hydroxylated monoclinic ZrO2(-111), with 4.5 bridging OH per nm², surface Zr atom (bonded to 7 O, and to F of the adsorbate; 1.2 Å below the adsorbate-free surface's top heavy atom) beside intact adsorbed hexafluorobutadiene, coverage 0.75 per nm² by r2SCAN on r2SCAN+rVV10 geometries → ground-state QTAIM charge of Zr 2.69 e, Q_Bader of Zr (final state, incl. core-hole charge) 2.73 e